Computed values

Crystal & Symmetry & Case & Theory & Remark & Result \\
\hline
bixbyite In₂O₃ & Ia-3 & indium-site potassium, 1 × 10²⁰ cm⁻³ defects in the -2 charge state on S₆ indium sites, excluding phonon scattering by free carriers & HSE06 (partly with r²SCAN force constants) + T-matrix and Boltzmann transport & the same calculation in r2SCAN missed its lab check on dopants that give free carriers; the defect's scattering is probably a little low & lattice thermal conductivity (LTC) at T = 200 K 18.3 W/m-K; lattice thermal conductivity (LTC) at T = 400 K 8.52 W/m-K; lattice thermal conductivity (LTC) at T = 600 K 5.86 W/m-K \\
polar orthorhombic (Pca21) ZrO2 with Ge on 6.25% of the cation sites & - & stress-free, one quasi-random Zr30Ge2O64 cell & DFT-LDA & not checked against measurements & calculated band gap (counting any defect levels) 3.67 eV \\
dimerized Si(100)-(2×1) slab with one Si–OH and one Si–H bond per dimer (all Si–OH on the same side of the row) & - & band of the symmetric Si-C stretch of CH3 bonded to Si (mixed with the symmetric Si-O stretch of O bonded to two Si; rock of CH3 bonded to Si; one mode per cell) at the reacting site after the step O-H* + SiMe3(NMe2) → O-SiMe3* + HNMe2, lateral cell size 1.2 nm² & r²SCAN+rVV10 & the product may have lower forms & harmonic frequency 652 cm-1; ν̃_harm with H replaced by ²H 580 cm-1 \\
polar orthorhombic Hf₀.₅Zr₀.₅O₂ with Si substituting for 6.25% of the cations & - & (001) thin film, in-plane biaxial strain -2%, one Hf₁₅Zr₁₅Si₂O₆₄ quasirandom supercell, homogeneous ferroelectric switching along the polar/spacer layer-exchange path & r²SCAN & the same calculation in r2SCAN+rVV10 missed its lab check; real films switch at far lower fields & ideal coercive field from the steepest point of the switching energy profile, forward 12.6 MV/cm; Ec (intrinsic, max. path slope, backward) 9.8 MV/cm \\
reaction Hf(N(CH3)2)(NH)* + H* → Hf(NH)* + HN(CH3)2* on Hf/N-terminated HfN(100) & - & - & r²SCAN+rVV10//rev-vdW-DF2 & the same calculation in rev-vdW-DF2 missed its lab check; the program warned about an electronic state; the saddle is only one stage's, and another may be higher; DFT didn't follow the whole path & activation energy relative to the separately adsorbed reactants 2.70 eV \\
w-AlN with 6.25% O on the anion sublattice and 2.08% compensating vacancies on the cation sublattice & - & (0001)-oriented film, -2% biaxial strain, Al₄₇N₄₅O₃ supercell & r²SCAN & the same calculation in r2SCAN+rVV10 missed its lab check & basal-plane high-frequency permittivity ε∞,11, 3 ∥ c 4.03; ε∞ parallel to c 4.25 \\
glassy SiO_x at x = 1.5 (Si₄₄O₆₆ structural model) & - & reaction Si-Si + HF → Si-F + H-Si of one molecule with one Si-Si bond, one 2.33 Å bond screened for low saddle-point energy, nearest neighbours 2 O plus 2 Si for the attacked Si and 2 O plus 2 Si for the leaving Si, whose remaining bonds lie 101°, 111° and 122° from this one & r²SCAN on r²SCAN+rVV10 geometries & the same calculation in r2SCAN+rVV10 missed its lab check on reaction energies; the glass is a bond-switching model & energy of reaction from the separated gas molecule and glass, negative when energetically favored -0.82 eV \\
gas-phase dissociative electron attachment e⁻ + GeH2(OMe2) → GeH2⁻ + Me2O & - & - & PBE0-D3(BJ)//ωB97X-D3(BJ) & not checked against measurements & minimum energy thermochemically required for the reaction at 0 K -0.47 eV \\
SrTiO₃ (perovskite, 4 f.u. cell, 1 La in place of Sr, 1 Al in place of Ti) & - & most stable arrangement found, (110)-oriented film, 0% in-plane biaxial strain, P1 symmetry, pseudocubic a ≤ b, monodomain, clamped-cell response at 0 K & DFT-LDA & the same calculation in r2SCAN+rVV10 missed its lab check; for one orientation of the dopants; seems to include a switch that may be irreversible; the cell is polar, so this may be a frozen ferroelectric's response; r2SCAN+rVV10 missed a lab check of how strain shifts anatase's soft mode; omits the quantum motion that keeps real SrTiO3 non-polar & out-of-plane induced polarization at 1 MV/cm (softer sense) 12.76 μC/cm2; out-of-plane energy storage density at 1 MV/cm (softer polarity) 4.82 J/cm³ \\
Li₂RhGa & F-43m & - & r²SCAN + Boltzmann transport & this method missed its lab check & electron mean free path at 295 K, ρλ/ρph 11.7 nm; electronic mean free path at 295 K, weighted by contribution to the current 12.2 nm \\
dissociative electron ionisation of an isolated RuF(CO)₂ molecule into RuF(CO)⁺, neutral CO and 2 outgoing electrons & - & - & CCSD(T)//ωB97X-D3(BJ) & not checked against measurements; a ground state's spin is unsure & minimum energy thermochemically required for the reaction at 0 K 11.06 eV \\
amorphous gallium zinc oxide with an atomic Ga:Zn ratio of 1:2 & - & Zn atom (neighbours O at 2.04, 2.05, 2.07, 2.19 and 2.20 Å; nearest metal Ga at 2.84 Å; 4.2 Å from the defect) at an O vacancy (charge +1; the missing O was bonded to 2 Ga and 2 Zn; nearest metals Zn at 1.7 Å, Ga at 1.8 Å, Ga at 2.2 Å, Zn at 2.9 Å and Ga at 3.6 Å) & r²SCAN & not checked against measurements; a learned potential made the glass; the isotropic part lacks core polarization; this form is never the stable one in HSE06 & a_iso(⁶⁷Zn) 14.2 MHz; ⁶⁷Zn hyperfine principal value (smallest in magnitude) 14.0 MHz; intermediate-magnitude ⁶⁷Zn A-tensor principal component 14.1 MHz; ⁶⁷Zn hyperfine principal value (largest in magnitude) 14.4 MHz \\
polar orthorhombic (Pca21) HfO2 with Cd on 9.38% of the cation sites and compensating vacancies on 4.69% of the O sites & - & stress-free, one quasi-random Hf29Cd3O61 cell, single domain, axis 1 the long one and 3 along the polarization as counted from fluorite & DFT-LDA & not checked against measurements & elastic modulus C44 77 GPa; elastic modulus C55 69 GPa; elastic modulus C66 101 GPa \\
reaction OH* → H* + O* on Mo/Si-terminated tetragonal MoSi2(110) & - & - & rev-vdW-DF2 & this method missed its lab check & intrinsic activation energy of the surface step, from the adsorbed reactant 0.74 eV \\
RuAl & Pm-3m & Nᵢ diffusion & r²SCAN+rVV10 + harmonic transition-state theory on rescaled r²SCAN geometries and vibrations & not checked against measurements & common logarithm of the diffusion constant in m² s⁻¹ at 100 °C -34.2; common logarithm of the diffusion constant in m² s⁻¹ at 400 °C -21.8; common logarithm of the diffusion constant in m² s⁻¹ at 800 °C -16.0; activation energy for diffusion from the Arrhenius slope at 400 °C 2.06 eV; log10 D0 (D0 in m²/s, T = 400 °C) -6.3 \\
hydroxylated monoclinic HfO₂ (001) facet with 7.6 μ-OH groups per nm² & - & Cl atom (in Cl4Ta; bonded to Ta, and to Hf of the surface) of the adsorbed product of the step O-H* + TaCl5 → O-TaCl4* + HCl, adsorbed at an areal density of 0.95/nm² & r²SCAN on r²SCAN+rVV10 geometries & the product may have lower forms & ground-state Bader charge of Cl -0.63 e; final-state partial charge on Cl from Bader analysis, including the charge of the core hole 0.03 e; number of electrons gained by the adsorbate on core-hole formation from Bader analysis, which overestimates the charge transfer 0.20 \\
gas-phase reaction PCl2(NCO) → PCl2 + NCO & - & - & a collision-limit estimate on ωB97M-V//PBE0-D3(BJ) & not checked against measurements & log10 of the upper limit to the high-pressure-limit rate constant (s⁻¹) at 200 °C -20.3; log10 of the upper limit to the high-pressure-limit rate constant (s⁻¹) at 300 °C -13.6; log10 of the upper limit to the high-pressure-limit rate constant (s⁻¹) at 400 °C -8.9 \\
clean copper (100) surface & - & ordered monolayer of the carboxylic acid C9H18O2 (R-COOH → RCOO* + ½ H2, R = octyl), areal density 3.94 nm⁻², 1-molecule supercell & BEEF-vdW on rev-vdW-DF2 geometries & this kind of calculation missed its lab check; such changes were mostly too negative & ΔWF upon coating -0.72 eV \\
GaP & F-43m & coherent twin interface on the (111) plane, ortho-twin, one boundary per 34 Å & r²SCAN & not checked against measurements & calculated band gap of the perfect crystal 1.848 eV \\
the reaction N(CH3)3* → CH3N(CH2)CH3* + H* on Al-terminated θ-CuAl2(001) & - & - & optB88-vdW//rev-vdW-DF2 & the same calculation in rev-vdW-DF2 missed its lab check & intrinsic activation energy of the surface step, from the adsorbed reactant 1.51 eV; transition-state level on the energy profile, with the gas-phase reactant as zero 0.47 eV \\
bare Co(0001) & - & ordered monolayer of the carboxylic acid C12H24O2 (R-COOH → RCOO* + ½ H2, R = undecyl), 5.44 molecules per nm², 2 per cell & optB88-vdW on rev-vdW-DF2 geometries & this kind of calculation missed its lab check; such changes were mostly too negative; noisy by about 0.05 eV & ΔWF upon coating -1.55 eV \\
gas-phase dissociative ionization e⁻ + InH(NMe2) → In(NMe2)⁺ + H + 2 e⁻ & - & - & ωB97M-V//ωB97X-D3(BJ) & not checked against measurements & minimum energy thermochemically required for the reaction at 0 K 7.96 eV \\
W & Im-3m & substitutional Mo on the W site at the 1/2⟨111⟩ screw dislocation, dislocation with b = 1/2⟨111⟩ lying along ⟨111⟩, defect–image distance 8.2 Å along the line & GGA-PBEsol & - & nearest-neighbor distance of Mo at the dislocation core 2.66 Å; Löwdin charge on Mo at the dislocation core 0.12 e; distance r from the core center, most stable site 1.5 Å; percentage excess in Voronoi volume at its preferred site in the pristine core 3.4 % \\
CCHCHCCCH2CH2CO adsorbed on Ru(0001) & - & - & r²SCAN+rVV10//rev-vdW-DF2 & the same calculation in rev-vdW-DF2 missed its lab check & ΔE_form with CH₄, H₂O and H₂ gases as the energy reference 7.74 eV \\